| Crystal | Space group | System | Functional | Remark | Result |
|---|---|---|---|---|---|
| ThIrBi | - | (110) film, about 7 Å thick, with Sc for the outermost Th | DFT-PBEsol | - | mean NN distance 2.706 Å; out-of-plane distance between the outermost atoms 4.958 Å; substituent–host nearest-neighbor distance in the film 2.653 Å |
| tetragonal Pd₉Mg₂Ca | P4/mmm, no. 123 | Ca(Pd) (q = 0) defect (site 2 of 4), 24-atom cell, from the pure elements | OFR2 | doubtful: it includes the strain energy of another functional's geometry | energy of formation -0.64 eV |
| tetragonal Ga₃PdNi₄ | P4/mmm, no. 123 | - | DFT-PBEsol | - | mean density of states in a window of roughly ±0.4 eV centred on E_F 0.433 states/eV per atom |
| rhombohedral AlInSe₃ | R3m, no. 160 | - | PET-OMAD-S+D3(BJ) (machine-learned potential) | - | lowest ω_opt(Γ) (< 0 if imaginary) 43.12 1/cm |
| orthorhombic Rb₄Au₂SbBi | Amm2, no. 38 | V(Sb) (q = 0) defect, 32-atom cell | B1WC | doubtful | computed largest E_g near the Fermi energy 0.409 eV; computed energy separation between the highest filled and lowest empty states 0.409 eV; net spin magnetization integrated over the cell 1 Bohr magnetons |
| monoclinic Sc₄N₂O₃ | C2/m, no. 12 | - | hybrid DFT (HSE06) | - | ΔE_f -2.82 eV per atom |
| tetragonal Li₄SSe | P4/mmm, no. 123 | Se(S) (q = 0) defect, 48-atom cell | DFT (r2SCAN) | - | computed largest E_g near the Fermi energy 3.392 eV; computed energy separation between the highest filled and lowest empty states 3.392 eV |
| monoclinic TiHfS₃Se | Pm, no. 6 | - | DFT-PBEsol | - | mean density of states in a window of roughly ±0.4 eV centred on E_F 0.191 states/eV per atom |
| Ti5V3C4 | Cm | neutral Ti vacancy (site 2 of 5), 36-atom cell, from the pure elements | MS-B86bl | doubtful: it includes the strain energy of another functional's geometry | energy of formation 5.07 eV |
| cubic GaCoMn₂ | F4̄3m, no. 216 | Ti(Co) defect, 1 in 8 | DFT-PBEsol | doubtful | substitutional energy 0.86 eV |
| rhombohedral Pb₂SeTe | R3m, no. 160 | P(Se) defect, 1 in 7 | hybrid DFT (HSE06) | doubtful: it includes the strain energy of another functional's geometry | substitutional energy 2.26 eV |
| rhombohedral Al₂GaSc₂N₅ | R3m, no. 160 | V(Al) (q = 0) defect (site 1 of 2), 40-atom cell, from the pure elements | r2SCAN-L | doubtful: it includes the strain energy of another functional's geometry | energy of formation 7.50 eV |
| tetragonal BiAu₃Mg₂ | P4/mmm, no. 123 | - | r2SCAN+SOC | doubtful: it includes the strain energy of another functional's geometry | ΔE_f -0.35 eV per atom |
| tetragonal Ni₅Co₄ | I4/mmm, no. 139 | (100) facet, 7.4 Å film | r2SCAN+rVV10 | - | net spin moment 1.27 μ_B/atom |
| monoclinic Nb₄Ta₂CN₅ | C2/m, no. 12 | (100) facet, 11.3 Å film | DFT (r2SCAN) | - | surface formation energy 2.60 J m-2 |
| monoclinic AlGa₄N₂AsP₂ | Pm, no. 6 | - | DFT-PBEsol | - | computed energy gap 0.00 eV |